* hydroxylated (101) face of α-cristobalite SiO$_2$ with 4.9 OH nm⁻² present as single silanols, band of the bend of OH bonded to Si (the higher in wavenumber of 2 such; one mode per cell) at the reacting site after the step O-H* + Hf(OiPr)4 → O-Hf(OiPr)3* + iPrOH, 1.6 nm² surface cell: DFT-PBEsol (remark: such values missed their lab check in r2SCAN+rVV10; another conformer than in r2SCAN+rVV10; the product may have lower forms) wave number (harmonic) 1093 1/cm
* Pd adatom on single-layer 1T-PtS$_2$: transition-state theory on PBEsol with r²SCAN+rVV10's prefactor (remark: the same calculation in r2SCAN+rVV10 missed its lab check on barriers) per-path rate constant for hopping in the lowest-barrier direction at 25 °C 1.4e+10 s⁻¹, per-path rate constant for hopping in the lowest-barrier direction at 100 °C 3.3e+10 s⁻¹
* the reaction CHCH(CH)O* → CHCHO* + CH* on Rh(100): rev-vdW-DF2 (remark: not checked against measurements) Δ$_r$E for separately adsorbed species -1.54 eV
* Ru(0001) with one fcc-bound H atom per top-layer Ru atom, C atom (in a molecule with no bond to the surface; bonded to 2 H and 2 C; one of 4 alike) of intact adsorbed HexSH, coverage 0.99 × 10¹⁴ cm⁻²: r²SCAN ΔSCF on r²SCAN+rVV10 geometries (remark: its lab check passed, but had no case like this; the hole is probably overscreened in this small cell) C 1s binding energy (referenced to the Fermi level, calibrated to one measured line) 284.25 eV
* Mg_Ga substitutional defect near the Si$_3$N$_4$/GaN interface, polar-face model, depth 3.2 Å in the GaN, Ga-polar (0001) face against Si$_3$N$_4$, interface 1: HISS (remark: one site in one model; shallow levels aren't counted) stable charge state across the GaN band gap -1 e
* amorphous InGaZnO4 of low density (4.75 g/cm³), O atom (bonded to 1 In, 1 Ga and 1 Zn; 3.67 Å from the defect) at interstitial H (charge +1; as a hydroxyl; nearest metals Ga at 2.4 Å, Zn at 2.6 Å, In at 2.7 Å, Ga at 3.2 Å and Zn at 3.3 Å): LAK on r²SCAN geometries (remark: such values missed their lab check; a learned potential made the glass; includes a lasting rearrangement of the glass) ¹⁷O quadrupole coupling C_Q (eQV_zz/h) 3.92 MHz
* Ia-3 phase of In$_2$O$_3$ with tellurium incorporated at 3.12% of its indium sites (9.5×10²⁰ dopants per cm³), neutral dopants periodically arranged on sites of symmetry 3 with 6-fold oxygen coordination, undoped lattice constants from r2SCAN, SOC omitted: DFT-r2SCAN (remark: the same calculation in HSE06 missed its lab check; another form is close in energy, and other methods may prefer it) E$_F$ − E$_V$ 2.975 eV, increase in the optical gap ΔE$_g$,opt 1.342 eV, optical effective mass of the conduction electrons 0.432 m_0, Drude plasma frequency 1.75 eV
* hexagonal GaN, substitutional lithium on the gallium site complexed with substitutional silicon on the gallium site (Li$_{\mathrm{Ga}}$–Si$_{\mathrm{Ga}}$), charge -1, atom: Li with 4 N at 2.01 to 2.13 Å, part of the defect: r²SCAN ΔSCF (remark: such values missed their lab check, which had only other elements) Li 1s core-level shift with respect to Li_Ga in the -2 charge state 0.62 eV, Li 1s BE shift due to initial-state effects, relative to the Li-on-Ga defect at q = -2 0.59 eV, core-hole screening contribution to the Li 1s binding-energy shift with respect to substitutional Li_Ga with charge -2 0.03 eV
* the gas-phase dissociative electron attachment e⁻ + CoCp(vtms) → Co(vtms)⁻ + Cp, vtms: vinyltrimethylsilane: r²SCAN-D4//ωB97X-D3(BJ) (remark: not checked against measurements; a ground state's spin is unsure) E$_{th}$ (thermochemical, 0 K) 3.32 eV
* polar orthorhombic (Pca21) HfO2 with Sc on 6.25% of the cation sites and V on 6.25% of the cation sites, stress-free, one quasi-random Hf28Sc2V2O64 cell, uniform polarization reversal with the polar and spacer layers swapping roles: r²SCAN+rVV10 average anion displacement relative to the cations 0.494 angstrom, effective anion charge averaged over the switching path -1.92 e
* the reaction Ti(CH3CH(CH2)O)(CH3CH(CH3)O)3* → Ti(CH3CH(CH3)O)3* + CH3CH(CH2)O* on Si/Ti-terminated C54-TiSi2(131) (axes a < b < c): optB88-vdW//rev-vdW-DF2 (remark: this method puts whole depositions too far uphill) Δ$_r$E for separately adsorbed species -1.38 eV
* amorphous Ga$_2$O$_3$, Ga atom (with a share of the trapped electrons; neighbours O at 1.92, 2.01, 2.01 and 2.11 Å; nearest metal Ga at 2.46 Å; 3.34 Å from the defect) at interstitial H (charge -1; as a hydroxyl; nearest metals Ga at 2.5 Å, Ga at 2.6 Å, Ga at 3.1 Å, Ga at 3.1 Å and Ga at 3.2 Å): DFT-r2SCAN (remark: not checked against measurements; a learned potential made the glass; metals trap two of the electrons; includes a lasting rearrangement of the glass; without the cell's charged background, about 0.2 eV higher per unit of positive charge; with the core hole its sign may differ) initial-state contribution to the Ga 1s binding energy shift from the average over Ga atoms in the defect-free film -0.49 eV, initial-state chemical shift of the Ga 1s XPS binding energy from the same atom's defect-free value 0.20 eV
* SF$_6$ on the bare GaAs(110) surface, intact molecule, surface coverage 0.74 nm^-2: r²SCAN+rVV10 (remark: this method missed its lab check; at best metastable, as a reacted form is lower in r2SCAN+rVV10) adsorption energy (negative if bound) -0.28 eV
* in-plane Pd diffusion along the coincidence interface between Cu(111) and Si-terminated 3C-SiC(111), 13:9 lattice match, 13.9° rotation, strains of -1.4% and -1.4% in SiC: RPBE (remark: the same calculation in r2SCAN missed its lab check; an idealized interface) migration energy of the substitutional palladium–copper vacancy complex along [$\bar{1}$01] 0.75 eV, migration energy of the substitutional palladium–copper vacancy complex along [1$\bar{2}$1] 0.75 eV
* alpha-Al$_2$O$_3$, iridium interstitial (Ir$_{\mathrm{i}}$), charge -2, spin 1/2, about C1 symmetry, nucleus: Ir with 4 Al at 2.21 to 2.53 Å and 4 O at 2.28 to 2.51 Å, part of the defect and with the most spin: r²SCAN on HSE06 geometries (remark: transition-metal guests' couplings missed their lab check; a lower, rearranged state exists; the orbital term is left out, and may be large; the isotropic part lacks core polarization; in a test radical the isotropic part was over 25% off the all-electron value) anisotropic ¹⁹³Ir hyperfine constant b (A∥ = a + 2b) 7.96 MHz
* HfZrO$_4$ in Pc, #7, substitutional lanthanum on the hafnium site complexed with the hydrogen interstitial (La$_{\mathrm{Hf}}$–H$_{\mathrm{i}}$), polar orthorhombic phase, Hf and Zr in alternate (001) planes, charge -2, C1 symmetry, atom: the defect's H, with 1 Zr, 1 Hf, 5 O and 1 La as neighbours: DFT-r2SCAN Einstein wavenumber ν̃_E in the stiffest direction with the remaining atoms held fixed 1461 1/cm, single-atom vibrational frequency along the axis of intermediate stiffness with all other atoms frozen 1129 1/cm, lowest principal Einstein frequency of the atom with the rest of the lattice held fixed 1105 1/cm